PrRh2IrB2 (Cmmm) was studied in r2SCAN+rVV10 (remark: 4f levels left out), where its theoretical band gap Eg equals 0.00 eV.

Within GGA-PBEsol, CaHg2Zn3 (P6/mmm) is found to have a V/N of 19.6 A^3/atom.

Within PBEsol with the coupling to phonons, A15 Mo3Os (Pm-3n) is found to have a Sommerfeld constant γ of 21.07 mJ/(mol K²).

Within r²SCAN, orthorhombic BaPbO3 is found to have a net magnetic moment μ of 0.00 μB per atom.

γ-AgI was studied in r2SCAN+rVV10, where its largest principal effective mass of holes equals 0.81 m_0, its splitting between the top two valence bands at the VBM equals 0.00 eV, its smallest vertical gap to the next band up among states near the conduction band edge equals 4.35 eV, its minimum VB1–VB2 splitting over states near the VBM equals 0.00 eV, its m*_max (electrons and holes, all directions) equals 0.81 m_0 and its heavier of the conduction- and valence-band DOS masses equals 2.12 m_0.

CsCaAuHg3 (P3m1) was studied in r²SCAN, where its r2SCAN electron-phonon resistivity at room temperature in the lowest-resistivity direction equals 36.34 μΩ-cm, its ρ_max/ρ_min over crystal directions in r2SCAN equals 5.42, its r2SCAN electron-phonon resistivity at 77 K in the Ziman approximation equals 11.93 μΩ-cm, its r2SCAN relative temperature coefficient of the electron-phonon resistivity, d(ln ρ)/dT, at room temperature equals 0.34 % per K, its Drude momentum relaxation time at room temperature calculated with r²SCAN equals 6.7 fs and its ħω_p (r²SCAN) equals 3.82 eV.

Li4SrBi2 (P63/mmc) was studied in r2SCANh, where its ΔEf equals -0.81 eV per atom.

LiNbB4 (Pmmm) was studied in GGA-PBE, where its V/N equals 8.9 A^3/atom.